DFT results

MnCoAl₅ in P4/mmm, no. 123 by r²SCAN => elongation ratio of the Wulff shape 1, degree of flatness of the equilibrium particle shape 1.11, surface area fraction of the dominant form on the equilibrium crystal shape 41 %, ⟨γ⟩_Wulff 1.45 J/m2, E_f of a 5 nm nanoparticle -0.109 eV/atom, Wadell sphericity of the Wulff polyhedron 0.96
NaZr2(PO4)3 in R-3c by r²SCAN+rVV10 => elongation ratio of the Wulff shape 1, degree of flatness of the equilibrium particle shape 1.068, surface area fraction of the dominant form on the equilibrium crystal shape 75 %, ⟨γ⟩_Wulff 1.00 J/m2, E_f of a 5 nm nanoparticle -2.849 eV/atom, Wadell sphericity of the Wulff polyhedron 0.87
Hf₂Zr₃N₄ in P3̄m1, no. 164 by r²SCAN+rVV10 => elongation ratio of the Wulff shape 1, degree of flatness of the equilibrium particle shape 1, ⟨γ⟩_Wulff 1.96 J/m2, E_f of a 5 nm nanoparticle -1.578 eV/atom, Wadell sphericity of the Wulff polyhedron 0.84
La4Sb2Te in I-42d by r²SCAN+rVV10 => elongation ratio of the Wulff shape 1, degree of flatness of the equilibrium particle shape 1.03, ⟨γ⟩_Wulff 1.00 J/m2, E_f of a 5 nm nanoparticle -1.173 eV/atom, Wadell sphericity of the Wulff polyhedron 0.98
MnFe₃Si₄ in R3, no. 146 by r²SCAN => elongation ratio of the Wulff shape 1, degree of flatness of the equilibrium particle shape 1.01, ⟨γ⟩_Wulff 1.97 J/m2, E_f of a 5 nm nanoparticle -0.113 eV/atom, Wadell sphericity of the Wulff polyhedron 0.96
arsenopyrite-type RuSbTe by r²SCAN+rVV10 => elongation ratio of the Wulff shape 1.01, degree of flatness of the equilibrium particle shape 1.244, surface area fraction of the dominant form on the equilibrium crystal shape 27 %, ⟨γ⟩_Wulff 1.28 J/m2, E_f of a 5 nm nanoparticle -0.160 eV/atom, Wadell sphericity of the Wulff polyhedron 0.92
La₅Cu₂ in C2/c, no. 15 by r²SCAN => elongation ratio of the Wulff shape 1, degree of flatness of the equilibrium particle shape 1.076, surface area fraction of the dominant form on the equilibrium crystal shape 16 %, ⟨γ⟩_Wulff 0.85 J/m2, E_f of a 5 nm nanoparticle 0.129 eV/atom, Wadell sphericity of the Wulff polyhedron 0.96
perovskite neodymium scandate by r²SCAN+rVV10 => elongation ratio of the Wulff shape 1.04, degree of flatness of the equilibrium particle shape 1.02, surface area fraction of the dominant form on the equilibrium crystal shape 60 %, ⟨γ⟩_Wulff 1.60 J/m2, E_f of a 5 nm nanoparticle -3.690 eV/atom, Wadell sphericity of the Wulff polyhedron 0.93
KErTe₂ in R3̄m, no. 166 by r²SCAN => elongation ratio of the Wulff shape 1.03, degree of flatness of the equilibrium particle shape 1, surface area fraction of the dominant form on the equilibrium crystal shape 87.9 %, ⟨γ⟩_Wulff 0.31 J/m2, Wadell sphericity of the Wulff polyhedron 0.83
Cs₂AgF₄ in Cmce, no. 64 by r²SCAN => elongation ratio of the Wulff shape 1, degree of flatness of the equilibrium particle shape 1.74, surface area fraction of the dominant form on the equilibrium crystal shape 47 %, ⟨γ⟩_Wulff 0.19 J/m2, E_f of a 5 nm nanoparticle -2.285 eV/atom, Wadell sphericity of the Wulff polyhedron 0.794
Nd₃MnBi₅ in P6₃/mcm, no. 193 by r²SCAN+rVV10 => elongation ratio of the Wulff shape 1.23, degree of flatness of the equilibrium particle shape 1, surface area fraction of the dominant form on the equilibrium crystal shape 56 %, ⟨γ⟩_Wulff 0.69 J/m2, E_f of a 5 nm nanoparticle -0.585 eV/atom, Wadell sphericity of the Wulff polyhedron 0.93
Zr₃TlC in Cmcm, no. 63 by r²SCAN => elongation ratio of the Wulff shape 1.09, degree of flatness of the equilibrium particle shape 1.171, surface area fraction of the dominant form on the equilibrium crystal shape 28 %, ⟨γ⟩_Wulff 1.75 J/m2, E_f of a 5 nm nanoparticle -0.335 eV/atom, Wadell sphericity of the Wulff polyhedron 0.94
LiNi₅Si₃ in P6₃/mcm, no. 193 by r²SCAN => elongation ratio of the Wulff shape 1, degree of flatness of the equilibrium particle shape 1.17, ⟨γ⟩_Wulff 1.51 J/m2, E_f of a 5 nm nanoparticle -0.312 eV/atom, Wadell sphericity of the Wulff polyhedron 0.95
Zr₃Ir₂Zn in Pmma, no. 51 by r²SCAN => elongation ratio of the Wulff shape 1.14, degree of flatness of the equilibrium particle shape 1, surface area fraction of the dominant form on the equilibrium crystal shape 50 %, ⟨γ⟩_Wulff 1.709 J/m2, E_f of a 5 nm nanoparticle -0.477 eV/atom, Wadell sphericity of the Wulff polyhedron 0.93
Mg2NbN3 in C2/c by r²SCAN => elongation ratio of the Wulff shape 1.06, degree of flatness of the equilibrium particle shape 1.43, surface area fraction of the dominant form on the equilibrium crystal shape 35 %, ⟨γ⟩_Wulff 1.377 J/m2, E_f of a 5 nm nanoparticle -1.097 eV/atom, Wadell sphericity of the Wulff polyhedron 0.87
BiMoO₄ in Cmcm, no. 63 by r²SCAN (remark: with most of the surface rearranged) => elongation ratio of the Wulff shape 1.14, degree of flatness of the equilibrium particle shape 1.11, surface area fraction of the dominant form on the equilibrium crystal shape 44 %, Wadell sphericity of the Wulff polyhedron 0.937
ZrNb₂B₄ in Immm, no. 71 by r²SCAN => elongation ratio of the Wulff shape 1.01, degree of flatness of the equilibrium particle shape 1.04, surface area fraction of the dominant form on the equilibrium crystal shape 40 %, ⟨γ⟩_Wulff 3.147 J/m2, E_f of a 5 nm nanoparticle -0.645 eV/atom, Wadell sphericity of the Wulff polyhedron 0.94
HgGaSbTe in R3m by r²SCAN+rVV10 => elongation ratio of the Wulff shape 1.11, degree of flatness of the equilibrium particle shape 1, surface area fraction of the dominant form on the equilibrium crystal shape 53 %, ⟨γ⟩_Wulff 0.43 J/m2, E_f of a 5 nm nanoparticle -0.068 eV/atom, Wadell sphericity of the Wulff polyhedron 0.90
hexagonal ditantalum nitride in P3̄1m, no. 162 by r²SCAN => elongation ratio of the Wulff shape 1.05, degree of flatness of the equilibrium particle shape 1, surface area fraction of the dominant form on the equilibrium crystal shape 55.4 %, ⟨γ⟩_Wulff 2.65 J/m2, E_f of a 5 nm nanoparticle -0.752 eV/atom, Wadell sphericity of the Wulff polyhedron 0.93
Zr₃Ta₂C₅ in R3̄m, no. 166 by r²SCAN => elongation ratio of the Wulff shape 1, degree of flatness of the equilibrium particle shape 1, surface area fraction of the dominant form on the equilibrium crystal shape 100 %, ⟨γ⟩_Wulff 1.628 J/m2, E_f of a 5 nm nanoparticle -0.728 eV/atom, Wadell sphericity of the Wulff polyhedron 0.81
Zr₃Tc in Immm, no. 71 by r²SCAN => elongation ratio of the Wulff shape 1.03, degree of flatness of the equilibrium particle shape 1.09, surface area fraction of the dominant form on the equilibrium crystal shape 21 %, ⟨γ⟩_Wulff 1.882 J/m2, E_f of a 5 nm nanoparticle 0.064 eV/atom, Wadell sphericity of the Wulff polyhedron 0.97
Ti₃SiN₂ in P6₃/mmc, no. 194 by r²SCAN => elongation ratio of the Wulff shape 1.65, degree of flatness of the equilibrium particle shape 1, surface area fraction of the dominant form on the equilibrium crystal shape 52 %, ⟨γ⟩_Wulff 1.93 J/m2, E_f of a 5 nm nanoparticle -1.339 eV/atom, Wadell sphericity of the Wulff polyhedron 0.91
Sc₂BiO in P4/nmm, no. 129 by r²SCAN+rVV10 => elongation ratio of the Wulff shape 1, degree of flatness of the equilibrium particle shape 1.336, surface area fraction of the dominant form on the equilibrium crystal shape 32 %, ⟨γ⟩_Wulff 0.95 J/m2, E_f of a 5 nm nanoparticle -1.906 eV/atom, Wadell sphericity of the Wulff polyhedron 0.91
stannite-type Cu₂CdSiTe₄ by optB86b-vdW => elongation ratio of the Wulff shape 1, degree of flatness of the equilibrium particle shape 1.26, surface area fraction of the dominant form on the equilibrium crystal shape 36 %, ⟨γ⟩_Wulff 0.50 J/m2, E_f of a 5 nm nanoparticle -0.010 eV/atom, Wadell sphericity of the Wulff polyhedron 0.95